DFT results

AuInSn2 (P4mm, No. 99) | DFT-LDA | formation enthalpy -0.06 eV/atom
TiNbS3Se (Cm, No. 8) | optB88-vdW (remark: doubtful: it includes the strain energy of another functional's geometry) | formation enthalpy -1.37 eV/atom
TaNbAl (I4mm, No. 107) | r2SCAN meta-GGA | formation enthalpy -0.17 eV/atom
SrMgAg5 (I-4m2, No. 119) | HSE06 hybrid DFT (remark: doubtful: it includes the strain energy of another functional's geometry) | formation enthalpy -0.19 eV/atom
LaAlGe2 (P-3m1, No. 164) | PET-MAD-S 1.6 (machine-learned potential) | formation enthalpy -0.63 eV/atom
Cu2ZnSnS3Se (P1, No. 1) | DFT (PBEsol) | formation enthalpy -0.46 eV/atom
BePbSSe (R3m) | DFT-LDA (remark: doubtful: it includes the strain energy of another functional's geometry) | formation enthalpy -0.48 eV/atom
K2VBr3F (Immm) | r²SCAN+D3(BJ)-ATM (remark: not the ground state) | formation enthalpy -2.14 eV/atom
LaCu2Zn3 (P6/mmm, No. 191) | r²SCAN+SOC | formation enthalpy -0.31 eV/atom
Ru5Cu (P-6m2) | HSE06 hybrid DFT (remark: doubtful: it includes the strain energy of another functional's geometry) | formation enthalpy 0.12 eV/atom
ordered Cd0.75Hg0.25Se0.5Te0.5 (P3m1, No. 156) | r2SCAN meta-GGA | formation enthalpy -0.55 eV/atom
La2SnSe4 (C2/m, No. 12) | DFT (PBEsol) | formation enthalpy -1.45 eV/atom
Mo5WH6 (P-62m, No. 189) | DFT (PBEsol) | formation enthalpy -0.08 eV/atom
BeHg2TeSe2 (Cmc21, No. 36) | MACE-MPA-0+D3(BJ) (machine-learned potential) | formation enthalpy -0.29 eV/atom
HfTiSi (P-62m) | BLYP | formation enthalpy -0.60 eV/atom
Tl2SeI4 (I4/mmm, No. 139) | DFT-LDA | formation enthalpy -0.59 eV/atom